hexagonal La2O3 (space group P-3m1), Mn on La's site, charge +2, spin 1, about C3v symmetry, nucleus: Mn with 4 O at 1.68 to 1.73 Å, part of the defect and with the most spin; HSE06 (remark: transition-metal guests' couplings missed their lab check; the orbital term is left out, and may be large); isotropic ⁵⁵Mn HFC a$_{iso}$ -96.9 MHz; uniaxial hyperfine parameter b of manganese-55 (defined by A∥ = a + 2b) 46.6 MHz
anatase (TiO$_{2}$), $\mathrm{Mn_{Ti}}$, charge -2, spin 5/2, about D2d symmetry, nucleus: Mn with 6 O at 2.05 to 2.19 Å, part of the defect and with the most spin; DD-PBE0 on HSE06 geometries (remark: transition-metal guests' couplings missed their lab check; the orbital term is left out, and may be large); isotropic ⁵⁵Mn HFC a$_{iso}$ -151 MHz; uniaxial hyperfine parameter b of manganese-55 (defined by A∥ = a + 2b) 0.89 MHz